With PBEsol on HSE06 geometries, we obtain for interstitial H next to interstitial H in monoclinic ZrO2 in P21/c (charge -1, spin 1/2, about C1 symmetry, nucleus: Zr with 7 O at 2.11 to 2.29 Å and 1 H at 2.40 Å, with the most spin) (remark: not checked against measurements; this charge is never the stable one; the sign means little, as η is near 1) a ⁹¹Zr quadrupole coupling constant CQ of 16.9 MHz.

Calculations on the Al-vacancy pair (AlZr–VO) in ordered Hf₀.₅Zr₀.₅O₂ in Pc, No. 7 (polar orthorhombic phase, Hf and Zr in alternate (001) planes, charge +2, spin 1/2, on the O site with 2 Hf and 2 Zr at a mean 2.19 Å, about C1 symmetry, nucleus: Zr with 7 O at 2.04 to 2.29 Å, 3.69 Å from the atom with the most spin) with r²SCAN on HSE06 geometries yield a ⁹¹Zr quadrupole coupling constant CQ of -20.2 MHz and a N↑ − N↓ in the atom's Voronoi cell of -0.001 electrons.